Calculated properties

Within harmonic transition-state theory on optB88-vdW//rev-vdW-DF2, adsorbed MoBr4 + adsorbed Si → adsorbed MoBr3 + adsorbed SiBr on Si-terminated Mo3Si(110) (remark: the same calculation in rev-vdW-DF2 missed its lab check on barriers; the saddle has no imaginary mode on a rigid slab; the barrier may be too low, as DFT didn't follow the whole path) is found to have a lg(kf/s⁻¹) at 200 °C, site-normalised, unit coverages of 7.9, a lg(kf/s⁻¹) at 300 °C, site-normalised, unit coverages of 8.8, a lg(kf/s⁻¹) at 400 °C, site-normalised, unit coverages of 9.4 and a log10 of the reverse rate constant in s⁻¹ at 300 °C, per site at unit coverages of 5.5.

the gas-phase ion-pair formation e⁻ + SiMe2(OtBu) → SiMe2⁻ + OtBu⁺ (rearranged) + e⁻ was studied in ωB97M-V//ωB97X-D3(BJ) (remark: not checked against measurements), where its thermodynamic threshold energy at 0 K equals 9.17 eV.

gaseous [In(OEt)3]2 was studied in PBE0-D3(BJ), where its dipole moment μ equals 0.01 D, its highest occupied molecular orbital eigenvalue, ε_HOMO equals -7.26 eV, its calculated H-L gap equals 6.05 eV, its zero-point vibrational correction equals 1104.4 kJ mol⁻¹, its S°(298 K) equals 818 J/(mol K) and its ω of the strongest IR band (harmonic) equals 1146 cm-1.

Within r2SCAN+rVV10, one He atom in amorphous sp² network of BN (saddle point at a single cell's diffusion bottleneck, in an B7N7 ring, centered 1.7 Å from the closest atom of the guest-free glass, closest contact d(He–N) = 2.19 Å) (remark: the glass is a bond-switching model) is found to have a highest harmonic vibrational wavenumber of the guest in the rigid glass of 680 cm-1 and a 2nd highest harmonic frequency from the guest-only partial Hessian of 350 cm-1.

AlHI(a) → AlH(a) + I(a) on the Al-terminated (110) face of Al3Ti was studied in RPBE//rev-vdW-DF2 (remark: the top lies below the separated reactants or products), where its ETS − EIS, with the adsorbed reactant as initial state equals 0.18 eV.

interstitial fluorine in amorphous InGaZnO4 quenched at 270 K/ps (site-averaged, Fermi level at the conduction band minimum (n-type limit), ½F2 reference) was studied in r2SCAN (remark: a learned potential made the glass; not checked against measurements), where its ΔEf (charge -1) equals -3.35 eV.

Within r2SCAN, cubic silicon (#227) (pulled along [111] under a steady isostatic pressure of 4 GPa, otherwise free to deform, stress and strain zeroed after pressurization) is found to have a true stress at 15% tensile strain of 24.1 GPa, a true stress at 17.5% tensile strain of 25.4 GPa, a true stress at 20% tensile strain of 25.8 GPa, a true stress at 22.5% tensile strain of 25.5 GPa and a true stress at 25% tensile strain of 24.9 GPa.

Vacancy-mediated migration of cobalt in hexagonal tungsten carbide (#187) (replacing carbon, with a carbon-site vacancy as its partner) was studied in RPBE on r2SCAN geometries (remark: not checked against measurements; activation energies built on it missed their lab check), where its in-plane migration barrier, (001) plane equals 3.10 eV, its upper limit on the migration energy for diffusion in all three dimensions equals 4.52 eV and its highest saddle-point energy for solute jumps, relative to the most stable solute–vacancy pair equals 3.10 eV.

a free-standing Hf0.5Zr0.5O2 slab (parent phase: tetragonal P42/nmc, orientation: (112), cation layers: 8) (orientation given in the axes of a 3.6 × 3.6 × 5.2 Å cell, Hf planes alternating with Zr planes, 2 H2O per surface, in-plane cell area 37 Å²) was studied in LDA on r2SCAN+rVV10 geometries (remark: not checked against measurements; it may have no barrier to the lower form; only metastable), where its ΔE vs. bulk m-phase (P21/c) and free H2O at 0 K equals 101.0 meV per cation.

Within r2SCAN-D4//ωB97X-D3(BJ), the gas-phase ligand-exchange reaction WO2Cl2 + Si2H6 → WH(O)2Cl + SiH3SiH2Cl (remark: not checked against measurements) is found to have an enthalpy of activation at 298 K (singlet pathway, from separated reactants) of 100.1 kJ mol⁻¹.

perovskite SrTiO3 with 1 La for Sr and 1 Sc for Ti in 8 formula units (one quasi-random cell, stress-free, space group R3, pseudocubic axes a ≤ b ≤ c, single domain at 0 K and fixed strain) was studied in r2SCAN+rVV10 with PBEsol's Born charges and ε∞ (remark: this method missed its lab check; seems to include a switch that may be irreversible; the cell is polar, so this may be a frozen ferroelectric's response; omits the quantum motion that keeps real SrTiO3 non-polar), where its effective dielectric constant along the c axis over a ±1 MV/cm field range equals 215, its field-induced polarisation along c at 1 MV/cm, stiffer sense equals 7.45 μC/cm², its stored energy density at 1 MV/cm along c (stiffer field polarity) equals 3.31 J/cm³, its induced polarization at 1 MV/cm in the softer direction along the c axis equals 30.49 μC/cm² and its ESD at 1 MV/cm (along c, softer polarity) equals 7.03 J/cm³.

Within r2SCAN+rVV10, Fe-doped 2H-WSe2 monolayer (free-standing) with Fe replacing W and a neighbouring adsorbed H atom (remark: the same atoms are lower as another defect; such values missed their lab check) is found to have a charge-state transition level (+/0) referenced to the VBM of 0.25 eV, a charge-state transition level (+/0) under the CBM of 1.45 eV, a vacuum-aligned ε(+1/0) of -5.09 eV, a charge-state transition level (0/-) referenced to the VBM of 1.11 eV, a charge-state transition level (0/-) under the CBM of 0.59 eV and a vacuum-aligned ε(0/-1) of -4.24 eV.

Within HSE06-D3(BJ)//r2SCAN+rVV10, the reaction N2(g) → N2* (addition to dangling bonds; one N atom bonds to each site) at two top atoms that surface each other across a trough (bare Si and bare C) on otherwise H-covered 4H-SiC(11-20) (1.07 nm² cell) (remark: not checked against measurements) is found to have an energy of the product relative to the separated reactants of -0.62 eV.

The reaction PH2* + H* → PH* + H2(g) (elimination from an adsorbed fragment; the group's H leaves with the other site's H) at the two atoms of one dimer (Ge-PH2 and Ge-H) on otherwise H-terminated Si(001)-(2×1) (cell cross-section 2.36 nm² parallel to the surface) was studied in r2SCAN+rVV10 (remark: its electronic state is in doubt; the path's product lies well above the lowest), where its zero-point vibrational energy (ZPVE) correction to the reaction energy for forming the separated products equals -0.19 eV.

The reaction O-H* + Ru(EtCp)2 → O-Ru(EtCp)* + EtCpH (Ru(EtCp)2 = bis(ethylcyclopentadienyl)ruthenium) at a full inhibitor layer of tris(dimethylamino)(methyl)silane (bound by SiMe(NMe2)3 + H* → SiC5H15N2* + C2H7N; 1.4 per nm²), less one molecule per cell, on amorphous SiO2 with 4.1 OH/nm² (cell footprint 1.45 nm²) was studied in r2SCAN+rVV10 (remark: one patch of a glass that a learned potential made; the slab has a lower form), where its H–C distance of the forming or breaking bond in the activated complex equals 1.43 Å, its Ru–O distance of the forming or breaking bond in the activated complex equals 2.25 Å, its O–H distance of the forming or breaking bond in the activated complex equals 1.18 Å, its smallest of 5 reacting Ru–C interatomic distances at the saddle point equals 2.25 Å and its d(Ru–C)_TS, longest of 5 reacting pairs equals 2.97 Å.

Within r2SCAN, H interstitial in amorphous In-Ga-Zn-O (In:Ga:Zn = 1:2:1) (charge -1, hydroxyl O bonded to Ga at 1.90 Å and In at 2.27 and 2.60 Å, next O at 2.24 Å from H) (remark: a learned potential made the glass; this method's wavenumbers just missed their lab check) is found to have a harmonic O–H stretch wavenumber of 3610 cm-1, a bond length d(O-H) of 0.973 Å and a H Bader charge of 0.61 e.